First-principles data

PBEsol predicts that Ti2PdAu in Fm-3m has a calculated band gap of 0.0 eV.

r2SCAN+SOC gives YZrIr2Al in I-4m2 (+2.4% uniaxial strain along [001], other dimensions held) a calculated band gap of 0.0 eV.

r²SCAN gives In2AlP2As in I-4m2 (-0.8% biaxial strain in the (001) plane) a calculated band gap of 1.4 eV.

mBEEF predicts that SnSi4C5 in I-4m2 has a calculated band gap of 1.5 eV.